First-principles data

Q: What does PBEsol give for the (110) surface of Mn₂Fe₃Co₂ [C2/m] (11.4 Å thick layer)?
A: The work function is 4.77 eV.

Q: What does HSE06 give for the (110) surface of MoRu₂Ni₂ [I4mm] (5.5 Å thick layer)?
A: The work function is 4.69 eV.

Q: What does PBEsol give for the (110) surface of half-Heusler HfRhAs (12.7 Å thick layer)?
A: The work function is 4.01 eV.

Task: estimate the r2SCAN result for the (10-10) surface of MgAu2Ga [P63/mmc] (11.4 Å film).
Answer: work function 4.19 eV

Task: estimate the HSE06 result for the (112̄0) surface of Ru₅Rh [P6̄m2] (4.0 Å thick layer).
Answer: work function 4.31 eV

Task: estimate the HSE06 result for the (001) surface of SrIrIn₂ [Cmcm] (8.0 Å thick layer).
Answer: work function 3.67 eV

Task: estimate the r2SCAN result for the (112̄0) surface of Mo₂CSi [P6̄m2] (5.9 Å thick layer).
Answer: work function 3.98 eV

Task: estimate the PBEsol result for the (100) surface of SmSF [P4/nmm] (3.9 Å thick layer).
Answer: work function 5.82 eV

Q: What does PBEsol give for the (100) surface of LaPdGaAl₂ [Imm2] (8.6 Å thick layer)?
A: The work function is 3.92 eV.

Q: What does r2SCAN give for the (010) surface of AgCuO₂ [P2₁/c] (4.9 Å thick layer)?
A: The work function is 5.15 eV.

Task: estimate the r²SCAN+rVV10 result for the (001) surface of YPo [Fm-3m] (12.5 Å film).
Answer: work function 3.33 eV

Task: estimate the WC result for the (110) surface of Hf₄RhCu [P4/mmm] (9.0 Å thick layer).
Answer: work function 3.57 eV